{"compound": "CInLa₂Ni", "space_group": "P4/mmm, No. 123", "method": "r²SCAN", "resistivity times mean free path, ρλ (along c) [10⁻¹⁶ Ω m²]": 12.44}
{"compound": "SiZn₄", "space_group": "I4̄2m, No. 121", "method": "SOGGA", "resistivity times mean free path, ρλ (along c) [10⁻¹⁶ Ω m²]": 10.81}
{"compound": "LaNi₂P₂", "space_group": "I4/mmm, No. 139", "system": "+2% (001) biaxial strain, out-of-plane dimension fixed", "method": "PBEsol", "resistivity times mean free path, ρλ (along c) [10⁻¹⁶ Ω m²]": 12.65, "energy relative to the unstrained cell [meV/atom]": 12.36, "mean in-plane stress, positive in tension [GPa]": 6.265}
{"compound": "AlB2-type B₂Sc", "method": "r²SCAN", "resistivity times mean free path, ρλ (along c) [10⁻¹⁶ Ω m²]": 12.19}
{"compound": "AgCu₃Ga₂", "space_group": "P3m1, No. 156", "method": "r²SCAN", "resistivity times mean free path, ρλ (along c) [10⁻¹⁶ Ω m²]": 9.987}
{"compound": "CaCu₂Ga₃", "space_group": "P6/mmm, No. 191", "method": "r²SCAN", "resistivity times mean free path, ρλ (along c) [10⁻¹⁶ Ω m²]": 13.60}
{"compound": "SiTiZr", "space_group": "I4/mmm, No. 139", "method": "r²SCAN", "resistivity times mean free path, ρλ (along c) [10⁻¹⁶ Ω m²]": 11.54, "energy relative to the P-62m structure [meV/atom]": 38.35}
{"compound": "TiNb2CN2", "space_group": "I4mm", "method": "r²SCAN", "resistivity times mean free path, ρλ (along c) [10⁻¹⁶ Ω m²]": 32.48}